In4P3As [No. 156]; M06; computed minimum direct energy gap 1.282 eV
Cd2GeO4 [No. 121]; HSE06; computed minimum direct energy gap 3.181 eV; reciprocal of the direction-averaged inverse hole effective mass 2.125 m₀; modulus of rigidity (Hill average) 20.34 GPa; modulus of elasticity (Hill average) 56.04 GPa; c11 113.8 GPa; c12 76.79 GPa
BeCdO2 [No. 122], at 3 GPa; r²SCAN+D3(BJ)-ATM (remark: without LO-TO splitting); highest-frequency Γ mode without LO–TO splitting 733 1/cm
HfNbO4 [No. 119], at 4 GPa; r2SCAN; volume strain ε_V -2.316 %
As5P3 [P3m1], +3% uniaxial strain along [11-20], other dimensions held; HISS+SOC; computed band-gap energy 0.00 eV
Ti2SnN [No. 194]; HSE12s; computed band-gap energy 0.00 eV
LaPtSi [No. 109]; vdW-DF-cx; D(E) averaged from about 0.2 eV below to about 0.2 eV above E_F 0.649 states/eV per atom
In2SnTe [No. 122]; PET-OMAD-S (machine-learned potential) (remark: without LO-TO splitting); highest-frequency Γ mode without LO–TO splitting 190 1/cm